Compound	System	Theory	Remark	Rice–Wang change in the work of separation per antisite atom on the MoSi2 fracture surface (negative if embrittling) [eV]
substitutional Mo on an Si site at the coincidence interface between tetragonal MoSi2(110) and O-terminated α-quartz SiO2(0001)	antisite areal density 1/1.59 nm⁻², 9:7 coincidence-site supercell, twisted by 19°, with 4.4% and 4% strain on SiO2	GGA-PBEsol	the same calculation in r2SCAN missed its lab check; an idealized interface, with no sites tried inside the SiO2; the partner has distorted; the fracture surfaces are metastable; the conductor would break within itself first; the bare oxygen-rich face may have a lower form	-0.34